MgAgAs-type ScAuSn by r2SCAN with spin-orbit coupling => E_inv (r2SCAN, negative for inverted bands) 1.81 eV
tetragonal ZnIn2Te4 [I-4] by r2SCAN with spin-orbit coupling => E_inv (r2SCAN, negative for inverted bands) 1.13 eV